[evGW0@r²SCAN] Cd2ZnSSe2 (Cmc21): calculated direct band gap = 2.163 eV
[evGW0@r²SCAN] SOI2 (P21/m, no. 11): calculated direct band gap = 2.388 eV
[DFT-LDA] W2MoS4Te2 (Cm, no. 8), [010] axis strained uniaxially by +2%: calculated direct band gap = 1.203 eV
[HSE06 hybrid DFT] AgBSe2 (C2/c): calculated direct band gap = 2.090 eV, harmonic mean of the directional hole effective masses = 1.108 m0